First-principles data

[HSE06 ΔSCF] Si2N2O film on the Si(001) substrate, Si atom (bonded to 1 H at 1.47 Å, 1 O at 1.66 Å and 2 N at 1.70 to 1.71 Å; 2.1 Å from the defect's centre; 3.5 Å into the amorphous Si2N2O from the interface) at an N vacancy (charge 0; spin moment 1 μB; 2.7 Å into the amorphous Si2N2O from the interface) in a stack (remark: atoms' shifts narrowly missed their lab check; one small model of the interface; the mean of any spin-split line; atoms move off their sites; the frozen core made Si's shifts 12% too large in test molecules): EB(Si 2p, with defect) − EB(Si 2p, same atom without defect) = 0.03 eV
[r2SCAN ΔSCF] 4H-silicon carbide in P63mc, Re_Si, 4H polytype, charge -1, on the Si site with 4 C at 1.89 to 1.90 Å, atom: Si with 4 C at 1.83 to 1.89 Å, 3.1 Å from the defect (remark: such values missed their lab check; the frozen core may make Si's shifts 10 to 20% too large): silicon 2p core-electron binding energy minus its value at the same site in the defect-free lattice = -0.62 eV, Si 2p binding energy minus its site-averaged value in the defect-free lattice = -0.64 eV, Si 2p BE shift due to initial-state effects, relative to the same lattice site in the pristine bulk = -0.51 eV, final-state relaxation contribution to the Si 2p BE shift from the perfect-lattice value at the same site = -0.11 eV
[PBEsol ΔSCF on HSE06 geometries] 4H-SiC(1-100)/SiO2 interface structure, Si atom (bonded to 4 O at 1.57 to 1.71 Å; 3.2 Å from the defect's centre; 2.0 Å into the amorphous SiO2 from the interface) at a Si dangling bond (backed by three C) (charge +1; 0.6 Å into the 4H-SiC from the interface) in a stack (remark: atoms' shifts narrowly missed their lab check; one small model of the interface; the frozen core made Si's shifts 12% too large in test molecules): EB(Si 2p, with defect) − EB(Si 2p, same atom without defect) = 1.18 eV, Si 2p initial-state shift referenced to the same atom without the defect = 1.22 eV, ΔEB^final(Si 2p), screening term only, vs. the same atom without the defect = -0.04 eV
[r2SCAN ΔSCF on HSE06 geometries] SiO2 film on the Si(110) substrate, Si atom (bonded to 2 O at 1.61 to 1.62 Å, 1 N at 1.70 Å and 1 Si at 2.33 Å; bonded to the added N; 1.3 Å into the amorphous SiO2 from the interface) at a Si dangling bond (backed by two O and one Si) with added NH2 (charge 0; 1.7 Å into the amorphous SiO2 from the interface) in a stack (remark: atoms' shifts narrowly missed their lab check; one small model of the interface; the frozen core made Si's shifts 12% too large in test molecules): EB(Si 2p, with defect) − EB(Si 2p, same atom without defect) = 0.12 eV
[PBEsol ΔSCF on HSE06 geometries] Si4O5N2 film on the Si(001) substrate, Si atom (bonded to 3 Si at 2.37 to 2.44 Å; 3.2 Å from the defect's centre; 0.8 Å into the Si from the interface) at an O vacancy with added H (charge -1; 2.1 Å into the amorphous Si4O5N2 from the interface) in a stack (remark: atoms' shifts narrowly missed their lab check; one small model of the interface; the frozen core made Si's shifts 12% too large in test molecules): Si 2p core-level binding-energy shift ΔEB from the average peak position inside the pristine silicon = -1.15 eV, initial-state component of the Si 2p binding-energy shift, referenced to the average peak position inside the pristine silicon = -1.08 eV, contribution of final-state effects to ΔEB(Si 2p), measured from the mean EB inside the Si without the defect = -0.07 eV
[HSE06 ΔSCF] a-Al2O3-coated a-SiO2, Si atom (bonded to 4 O at 1.60 to 1.62 Å; 3.4 Å from the defect's centre; 4.1 Å into the amorphous SiO2 from the interface) at interstitial H (charge +1; 3.3 Å into the amorphous SiO2 from the interface) in a stack (remark: atoms' shifts narrowly missed their lab check; one small model of the interface; the frozen core made Si's shifts 12% too large in test molecules): silicon 2p binding energy minus its average over the interior of the amorphous SiO2 lacking the defect = 0.78 eV
[PBEsol ΔSCF on HSE06 geometries] Si3N4 on Si(111), Si atom (bonded to 4 N at 1.66 to 1.82 Å; 2.3 Å from the defect's centre; 4.6 Å into the amorphous Si3N4 from the interface) at interstitial H (charge +1; 3.3 Å into the amorphous Si3N4 from the interface) in a stack (remark: atoms' shifts narrowly missed their lab check; one small model of the interface; the frozen core made Si's shifts 12% too large in test molecules; includes this model's interface dipole): Si 2p core-level binding-energy shift ΔEB from the average peak position inside the pristine silicon = 2.99 eV, initial-state component of the Si 2p binding-energy shift, referenced to the average peak position inside the pristine silicon = 1.57 eV, contribution of final-state effects to ΔEB(Si 2p), measured from the mean EB inside the Si without the defect = 1.42 eV
[HSE06 ΔSCF] nitrided SiO2 on Si-lattice-matched strained Si0.75Ge0.25(110), Si atom (bonded to 2 Si at 2.35 to 2.37 Å and 1 Ge at 2.42 Å; 0.0 Å from the defect's centre; 0.6 Å into the Si0.75Ge0.25 from the interface) at a Si dangling bond (backed by two Si and one Ge) (charge -1; 0.6 Å into the Si0.75Ge0.25 from the interface) in a stack (remark: atoms' shifts narrowly missed their lab check; one small model of the interface; the frozen core made Si's shifts 12% too large in test molecules): EB(Si 2p, with defect) − EB(Si 2p, same atom without defect) = -1.49 eV